{"formula": "organosilica glass (SiCOH) with Si:CH3 = 3:1 (model composition Si30C10O55H30)", "case": "reaction Si-O + H2S → Si-SH + H-O of one molecule with one Si-O bond, 3-bond average, typical sites", "xc": "r2SCAN on r2SCAN+rVV10 geometries", "remark": "barely checked against measurements; the glass is a bond-switching model; probably about 0.2 eV too low, to judge by coupled cluster on molecules; at some sites the attacked bond doesn't fully break", "barrier height ΔE‡ relative to the infinitely separated molecule and glass [eV]": 2.36, "energy barrier relative to the most stable pre-reaction complex at the bond [eV]": 2.38}
{"formula": "bare rutile TiO2(110)", "case": "ligand transfer O* + PCl3 → O-PCl2* + Cl*, which hands Cl to a top Ti atom (originally bonded to 5 O), 1.15 nm² cell", "xc": "r2SCAN+rVV10", "remark": "not checked against measurements; a higher saddle may lie on the way; a lower path may exist; a spin crossing wasn't calculated; its electronic state is in doubt; other bonds change too; sensitive to the slab's thickness; the saddle covers only a later part of the step", "relative energy of the transition state, with the separated reactants as zero [eV]": -0.82}
{"formula": "α-cristobalite SiO2(101) with 4.9 single silanols per nm²", "case": "reaction O-Co(C5H5)* + N2H4 → O-Co(NHNH2)* + CpH (co-reactant's ligand exchange; following O-H* + CoCp2 → O-Co(C5H5)* + CpH; the grafted Co is bonded to one O and one OH of the surface), 1.63 nm² cell", "xc": "RPBE//r2SCAN+rVV10", "remark": "r2SCAN+rVV10 missed its lab check on barriers; a lower path may exist; a spin crossing wasn't calculated; its electronic state is in doubt; the reference surface isn't in its lowest form", "ΔE‡ measured from the infinitely separated reactants [eV]": 0.44}
{"formula": "amorphous Si40O40N18C10H14 cell representing SiOCN with 11 at.% H", "case": "reaction Si-N + H2S → Si-SH + H-N of one molecule with one Si-N bond, single representative site, d(Si–N) = 1.81 Å, attacked Si coordination: 2 O + 2 N, leaving N coordination: 3 Si, ∠Si–N–Si = 106° and 127° to the breaking bond", "xc": "r2SCAN on r2SCAN+rVV10 geometries", "remark": "barely checked against measurements; the glass is a bond-switching model; probably about 0.2 eV too low, to judge by coupled cluster on molecules", "barrier height ΔE‡ relative to the infinitely separated molecule and glass [eV]": 2.45, "energy barrier relative to the most stable pre-reaction complex at the bond [eV]": 2.52}
{"formula": "Si0.5Ge0.5(100)-(2×1), with one Cl on each dimer atom", "case": "etch step (*Si)GeCl3 + Cl(g) → *Si• + GeCl4(g) (Cl• breaking the last Ge-Si back bond, from the Ge side; once the site has reacted with 2 Cl2), at a site where one Ge atom starts bonded to Cl at 2.17, Cl at 2.18, Cl at 2.19, Si at 2.53 Å, 1.22 nm² cell", "xc": "HSE06-D3(BJ)//r2SCAN+rVV10 with a ωB97M-V cluster correction", "remark": "r2SCAN+rVV10 missed its lab check on barriers; a lower path may exist; includes the strain of a crowded layer; one random arrangement of the alloy; semilocal DFT tends to lower or remove radicals' barriers; without the halogen atom's spin-orbit coupling", "relative energy of the transition state, with the separated reactants as zero [eV]": 0.36}
{"formula": "amorphous GeS2", "case": "reaction S-S + CH3OH → S-OCH3 + H-S of one molecule with one S-S bond, mean over 3 typical bonds", "xc": "r2SCAN+rVV10", "remark": "barely checked against measurements; a learned potential made the glass; probably about 0.2 eV too low, to judge by coupled cluster on molecules", "barrier height ΔE‡ relative to the infinitely separated molecule and glass [eV]": 2.50, "energy barrier relative to the most stable pre-reaction complex at the bond [eV]": 2.89}
{"formula": "HfAl2O5 in the amorphous state", "case": "reaction Al-O + H2 → Al-H + H-O of one molecule with one Al-O bond, breaking one 1.8 Å bond, chosen for its low saddle-point energy, between an attacked Al with 4 O ligands and a leaving O linking 3 Al at 120° and 131° to the bond", "xc": "r2SCAN+rVV10", "remark": "barely checked against measurements; a learned potential made the glass; other bonds change too; probably about 0.2 eV too low, to judge by coupled cluster on molecules; the search is unsure in glasses with a metal; includes a lasting rearrangement of the glass", "barrier height ΔE‡ relative to the infinitely separated molecule and glass [eV]": 0.72}
{"formula": "amorphous Na2Si2O5", "case": "reaction Na-O + H2 → Na-H + H-O of one molecule with one Na-O bond, at one 2.23 Å bond picked as typical, with the attacked Na bonded to 5 O, and the leaving O to 1 Si and 3 Na at angles of 97°, 97° and 134° to the bond", "xc": "PBE0-D3(BJ) on r2SCAN+rVV10 geometries", "remark": "barely checked against measurements; a learned potential made the glass; other bonds change too; probably about 0.2 eV too low, to judge by coupled cluster on molecules; the search is unsure in glasses with a metal; the attacked bond doesn't fully break", "barrier height ΔE‡ relative to the infinitely separated molecule and glass [eV]": 1.72, "energy barrier relative to the most stable pre-reaction complex at the bond [eV]": 1.91}